First-principles data

1. SnGe₅Si₂ in Cmm2, (001) biaxial strain, ε = +3%: r2SCAN (remark: without LO-TO splitting) highest-frequency Γ mode without LO–TO splitting 370 1/cm